Simulation summary

HISS run on baddeleyite-type HfO₂, V_O, on the O site with 3 Hf neighbours at a mean 2.08 Å, net spin 0 μB at charge +2 and 1 μB at charge +1 finished: ΔQ (+2/+1) = 3.67 amu^½ Å, maximum atomic displacement between charge states +2 and +1 = 0.22 Å
ωB97M(2)//PBE0-D3(BJ) run on gas-phase reaction Si(OiPr)4 + NH3 → Si(NH2)(OiPr)3 + iPrOH (remark: not checked against measurements) finished: reaction enthalpy ΔH_r at T = 298 K = 56.7 kJ mol⁻¹
r²SCAN run on amorphous indium-gallium oxide (3:1 In:Ga), O atom (bonded to 3 In and 1 Ga; 2.37 Å from the defect) at an O vacancy holding one H (charge +1; as H on metal; the missing O was bonded to 3 In and 1 Ga; nearest metals In at 2.0 Å, In at 2.2 Å, In at 2.3 Å, Ga at 2.9 Å and In at 3.7 Å) (remark: such values missed their lab check; a learned potential made the glass) finished: NQCC C_Q for ¹⁷O = -2.25 MHz, η_Q = 0.40
LAK on r2SCAN geometries run on amorphous In-Ga-Zn oxide (In:Ga:Zn = 1:3:2), O atom (bonded to 1 In and 2 Ga; 3.06 Å from the defect) at an O vacancy (charge +2; the missing O was bonded to 2 In and 1 Zn; nearest metals In at 2.2 Å, In at 2.5 Å, Zn at 2.7 Å, Ga at 3.4 Å and Ga at 3.5 Å) (remark: such values missed their lab check; a learned potential made the glass; includes a lasting rearrangement of the glass) finished: NQCC C_Q for ¹⁷O = 3.87 MHz
optB88-vdW//rev-vdW-DF2 run on MoF adsorbed on N-precovered Mo(110) with 8.0 N atoms per nm², 1.12 nm² cell (remark: the same calculation in rev-vdW-DF2 missed its lab check on clean surfaces) finished: energy of formation from Mo(s), HF(g) and H₂(g) = -1.11 eV, change in E_ads with respect to the pristine surface (positive = less strongly bound) = -0.62 eV
PBE0-D3(BJ)//ωB97X-D3(BJ) run on gas-phase dissociative electron attachment e⁻ + Al(CH2SiMe3)Cl2 → AlCl2 + CH2SiMe3⁻ (remark: not checked against measurements) finished: thermodynamic threshold (T = 0 K) = 2.82 eV
rev-vdW-DF2 run on loss of one O atom from adsorbed RuO₄ to the Ru(0001) surface, leaving RuO₃* and O*, at an oxygen precoverage of 9.8 atoms per nm², 1.02 nm² cell (remark: this method puts whole depositions too far uphill) finished: reaction energy for separately adsorbed reactants and products = -1.02 eV
r2SCAN+rVV10 run on CO adsorbed on fluorinated bixbyite In2O3(111), with 3.4 bridging F per nm², coverage 0.56 per nm², intact (remark: a bond of the surface opens) finished: net charge of the adsorbed species by Bader partitioning = 0.12 e, adsorption-induced change in vacuum level, ΔE_vac = 0.10 eV